DFT results

According to r²SCAN, the (011) surface of Mn2Co2GeSi (Pmc21) has an adsorption energy of COOH calculated with the r²SCAN functional of -2.05 eV, an adsorption energy of HCOO calculated with the r²SCAN functional of -2.54 eV and an adsorption energy of COOH relative to that of HCOO at the r²SCAN level of 0.489 eV.
At the r²SCAN level, triclinic ordered NiGe0.125Si0.875 (P-1) shows an adsorption energy of COOH calculated with the r²SCAN functional of -1.32 eV and an adsorption energy of HCOO calculated with the r²SCAN functional of -2.57 eV.
According to r²SCAN, a monoclinic Ni1 P1 Zr2(012) slab (P21/m) has an adsorption energy of COOH calculated with the r²SCAN functional of -2.50 eV, an adsorption energy of HCOO calculated with the r²SCAN functional of -3.22 eV and an adsorption energy of COOH relative to that of HCOO at the r²SCAN level of 0.715 eV.